Calculated properties

HSE06 hybrid DFT gives a vacancy of Ga next to interstitial H in wurtzite GaN (P63mc) (charge -1, spin 1/2, about C1 symmetry, nucleus: Ga with 4 N at 1.92 to 1.95 Å, 1.94 Å from the atom with the most spin) (remark: the isotropic part lacks core polarization) a gallium-69 hyperfine parameter along the principal axis of weakest coupling of -88.9 MHz, a ⁶⁹Ga principal hyperfine coupling constant (second largest in magnitude) of -97.4 MHz and a ⁶⁹Ga principal hyperfine coupling constant (largest in magnitude) of -101 MHz.
HSE06 hybrid DFT predicts that an In-site vacancy (VIn) in InGaZnO$_4$ (P2/m, no. 10) (Ga and Zn ordered in rows, charge -2, spin 1/2, on the In site with 6 O at a mean 2.19 Å, about Cs symmetry, nucleus: Ga with 5 O at 1.86 to 2.21 Å, 4.62 Å from the atom with the most spin, mean of 2 alike) (remark: the isotropic part lacks core polarization) has a gallium-69 hyperfine parameter along the principal axis of weakest coupling of -2.27 MHz, a ⁶⁹Ga principal hyperfine coupling constant (second largest in magnitude) of -2.98 MHz and a ⁶⁹Ga principal hyperfine coupling constant (largest in magnitude) of -3.07 MHz.
HSE06 hybrid DFT predicts that a Mg substitutional on Ga (MgGa) in monoclinic Ga$_2$O$_3$ (charge +1, spin 1, on the Ga site with 6 O at a mean 2.00 Å, about C1 symmetry, nucleus: Ga with 4 O at 1.81 to 1.90 Å, 4.58 Å from the atom with the most spin) (remark: the isotropic part lacks core polarization) has a gallium-69 hyperfine parameter along the principal axis of weakest coupling of -27.2 MHz, a ⁶⁹Ga principal hyperfine coupling constant (second largest in magnitude) of -27.5 MHz and a ⁶⁹Ga principal hyperfine coupling constant (largest in magnitude) of -28.4 MHz.
HSE06 hybrid DFT predicts that an As-site vacancy (VAs) in ZB GaAs (charge 0, spin 1/2, about Cs symmetry, nucleus: Ga with 3 As at 2.50 to 2.63 Å and 1 Ga at 2.90 Å, 3.59 Å from the atom with the most spin, mean of 2 alike) (remark: this charge is never the stable one; the isotropic part lacks core polarization) has a gallium-69 hyperfine parameter along the principal axis of weakest coupling of 239 MHz, a ⁶⁹Ga principal hyperfine coupling constant (second largest in magnitude) of 246 MHz and a ⁶⁹Ga principal hyperfine coupling constant (largest in magnitude) of 269 MHz.
HSE06 hybrid DFT predicts that a vacancy of P in zinc-blende GaP (F-43m) (charge 0, spin 1/2, about Cs symmetry, nucleus: Ga with 3 P at 2.35 to 2.41 Å, with the most spin, mean of 2 alike) (remark: this charge is never the stable one; the isotropic part lacks core polarization) has a gallium-69 hyperfine parameter along the principal axis of weakest coupling of 592 MHz, a ⁶⁹Ga principal hyperfine coupling constant (second largest in magnitude) of 598 MHz and a ⁶⁹Ga principal hyperfine coupling constant (largest in magnitude) of 693 MHz.